Crystal; Space group; Case; Functional; Minimum Mg–Mg nearest-neighbor distance [Å]; Minimum Mg–Ru nearest-neighbor distance [Å]; Minimum Ru–Ru nearest-neighbor distance [Å]
Ru; P63/mmc; randomly distributed substitutional Mg on Ru sites, 12.0 per 100 lattice sites; GGA-PBEsol; 2.66; 2.56; 2.50